Formula, Symmetry, Theory, Result
Hf2CuGe2, C2/m, r2SCAN, plasma frequency 3.45 eV; rms Fermi velocity 4.49 ×10⁵ m/s; resistivity times mean free path 19.5 ×10⁻¹⁶ Ω m²; lowest plasma frequency 3.12 eV; highest plasma frequency 3.89 eV; resistivity times mean free path along best axis 16.4 ×10⁻¹⁶ Ω m²
La6IrZn5, Cmmm, r2SCAN, plasma frequency 3.16 eV; rms Fermi velocity 3.60 ×10⁵ m/s; resistivity times mean free path 20.0 ×10⁻¹⁶ Ω m²; lowest plasma frequency 3.09 eV; highest plasma frequency 3.25 eV; resistivity times mean free path along best axis 18.0 ×10⁻¹⁶ Ω m²
orthorhombic intermetallic SrSn4, Imma, r2SCAN, plasma frequency 5.51 eV; rms Fermi velocity 8.80 ×10⁵ m/s; resistivity times mean free path 15.1 ×10⁻¹⁶ Ω m²; lowest plasma frequency 3.63 eV; highest plasma frequency 6.27 eV; resistivity times mean free path along best axis 12.1 ×10⁻¹⁶ Ω m²
tetragonal YNi2IrB (yttrium nickel iridium boride), P4/mmm, r2SCAN, plasma frequency 3.74 eV; rms Fermi velocity 4.98 ×10⁵ m/s; resistivity times mean free path 18.7 ×10⁻¹⁶ Ω m²; lowest plasma frequency 3.59 eV; highest plasma frequency 4.02 eV; resistivity times mean free path along best axis 15.8 ×10⁻¹⁶ Ω m²
YScPt4Si2, Amm2, r2SCAN, plasma frequency 3.64 eV; rms Fermi velocity 5.76 ×10⁵ m/s; resistivity times mean free path 22.7 ×10⁻¹⁶ Ω m²; lowest plasma frequency 2.73 eV; highest plasma frequency 4.83 eV; resistivity times mean free path along best axis 13.4 ×10⁻¹⁶ Ω m²
La6S5, C2/m, r2SCAN+rVV10, plasma frequency 2.88 eV; rms Fermi velocity 3.94 ×10⁵ m/s; resistivity times mean free path 24.8 ×10⁻¹⁶ Ω m²; lowest plasma frequency 2.33 eV; highest plasma frequency 3.27 eV; resistivity times mean free path along best axis 20.3 ×10⁻¹⁶ Ω m²
Ca3In12Sn, P4/mmm, r2SCAN, plasma frequency 5.31 eV; rms Fermi velocity 8.25 ×10⁵ m/s; resistivity times mean free path 15.3 ×10⁻¹⁶ Ω m²; lowest plasma frequency 4.12 eV; highest plasma frequency 5.81 eV; resistivity times mean free path along best axis 13.1 ×10⁻¹⁶ Ω m²
Zr2TiFe4As4, Pm, r2SCAN, plasma frequency 1.12 eV; rms Fermi velocity 1.47 ×10⁵ m/s; resistivity times mean free path 62.9 ×10⁻¹⁶ Ω m²; lowest plasma frequency 0.83 eV; highest plasma frequency 1.36 eV; resistivity times mean free path along best axis 44.8 ×10⁻¹⁶ Ω m²
cubic intermetallic Ba2Mg6PdZn, Fm-3m, r2SCAN, plasma frequency 2.70 eV; rms Fermi velocity 4.84 ×10⁵ m/s; resistivity times mean free path 35.4 ×10⁻¹⁶ Ω m²; spin polarisation of current 31 %
orthorhombic intermetallic MnAgAu6, Amm2, r2SCAN, plasma frequency 6.21 eV; rms Fermi velocity 8.90 ×10⁵ m/s; resistivity times mean free path 11.9 ×10⁻¹⁶ Ω m²; lowest plasma frequency 5.46 eV; highest plasma frequency 6.75 eV; resistivity times mean free path along best axis 10.6 ×10⁻¹⁶ Ω m²
monoclinic intermetallic Sr2PtGa2, C2/m, r2SCAN, plasma frequency 3.21 eV; rms Fermi velocity 4.20 ×10⁵ m/s; resistivity times mean free path 22.5 ×10⁻¹⁶ Ω m²; lowest plasma frequency 1.95 eV; highest plasma frequency 4.41 eV; resistivity times mean free path along best axis 12.6 ×10⁻¹⁶ Ω m²
triclinic intermetallic Ag5Zn2In2, P-1, r2SCAN, plasma frequency 6.80 eV; rms Fermi velocity 11.4 ×10⁵ m/s; resistivity times mean free path 12.8 ×10⁻¹⁶ Ω m²; lowest plasma frequency 6.40 eV; highest plasma frequency 7.31 eV; resistivity times mean free path along best axis 11.0 ×10⁻¹⁶ Ω m²
monoclinic intermetallic Ba3CuGa2, C2/c, r2SCAN, plasma frequency 2.22 eV; rms Fermi velocity 3.00 ×10⁵ m/s; resistivity times mean free path 32.5 ×10⁻¹⁶ Ω m²; lowest plasma frequency 1.45 eV; highest plasma frequency 2.99 eV; resistivity times mean free path along best axis 18.9 ×10⁻¹⁶ Ω m²
cubic intermetallic HfFe4Cu, F-43m, r2SCAN, plasma frequency 3.55 eV; rms Fermi velocity 4.22 ×10⁵ m/s; resistivity times mean free path 18.8 ×10⁻¹⁶ Ω m²; spin polarisation of current 54 %
BiRh3O6, Cmmm, r2SCAN, plasma frequency 2.58 eV; rms Fermi velocity 2.67 ×10⁵ m/s; resistivity times mean free path 21.6 ×10⁻¹⁶ Ω m²; lowest plasma frequency 1.72 eV; highest plasma frequency 3.03 eV; resistivity times mean free path along best axis 14.7 ×10⁻¹⁶ Ω m²
Pd4Al3Ge, R3, r2SCAN, plasma frequency 4.55 eV; rms Fermi velocity 7.74 ×10⁵ m/s; resistivity times mean free path 19.1 ×10⁻¹⁶ Ω m²; lowest plasma frequency 4.53 eV; highest plasma frequency 4.58 eV; resistivity times mean free path along best axis 19.0 ×10⁻¹⁶ Ω m²
tetragonal intermetallic Nb2Co2Pt, P4/mbm, r2SCAN, plasma frequency 2.84 eV; rms Fermi velocity 3.08 ×10⁵ m/s; resistivity times mean free path 20.5 ×10⁻¹⁶ Ω m²; lowest plasma frequency 2.31 eV; highest plasma frequency 3.68 eV; resistivity times mean free path along best axis 13.4 ×10⁻¹⁶ Ω m²
orthorhombic Pd3Sn2As (palladium tin arsenide), Cmc21, r2SCAN, plasma frequency 3.80 eV; rms Fermi velocity 5.80 ×10⁵ m/s; resistivity times mean free path 21.5 ×10⁻¹⁶ Ω m²; lowest plasma frequency 3.47 eV; highest plasma frequency 4.11 eV; resistivity times mean free path along best axis 20.0 ×10⁻¹⁶ Ω m²
tetragonal intermetallic Zr2VPt9, P4/mmm, r2SCAN, plasma frequency 2.87 eV; rms Fermi velocity 3.64 ×10⁵ m/s; resistivity times mean free path 25.9 ×10⁻¹⁶ Ω m²; lowest plasma frequency 2.42 eV; highest plasma frequency 3.08 eV; resistivity times mean free path along best axis 23.3 ×10⁻¹⁶ Ω m²
TiNb2Ga2, P4/mbm, r2SCAN, plasma frequency 3.71 eV; rms Fermi velocity 3.46 ×10⁵ m/s; resistivity times mean free path 13.0 ×10⁻¹⁶ Ω m²; lowest plasma frequency 3.00 eV; highest plasma frequency 4.83 eV; resistivity times mean free path along best axis 7.87 ×10⁻¹⁶ Ω m²
cubic intermetallic ScCoRhSn, F-43m, r2SCAN, plasma frequency 3.79 eV; rms Fermi velocity 5.61 ×10⁵ m/s; resistivity times mean free path 19.5 ×10⁻¹⁶ Ω m²
CsPuVS4, P21/m, r2SCAN+rVV10, plasma frequency 0.72 eV; rms Fermi velocity 1.37 ×10⁵ m/s; resistivity times mean free path 135 ×10⁻¹⁶ Ω m²; lowest plasma frequency 0.07 eV; highest plasma frequency 0.96 eV; resistivity times mean free path along best axis 78.6 ×10⁻¹⁶ Ω m²
tetragonal PaCo3P (protactinium cobalt phosphide), I4mm, r2SCAN, plasma frequency 2.29 eV; rms Fermi velocity 2.29 ×10⁵ m/s; resistivity times mean free path 22.1 ×10⁻¹⁶ Ω m²; lowest plasma frequency 1.33 eV; highest plasma frequency 2.65 eV; resistivity times mean free path along best axis 16.6 ×10⁻¹⁶ Ω m²
orthorhombic intermetallic Mg5Ag6Al, Immm, r2SCAN, plasma frequency 7.29 eV; rms Fermi velocity 12.1 ×10⁵ m/s; resistivity times mean free path 11.6 ×10⁻¹⁶ Ω m²; lowest plasma frequency 7.03 eV; highest plasma frequency 7.49 eV; resistivity times mean free path along best axis 10.9 ×10⁻¹⁶ Ω m²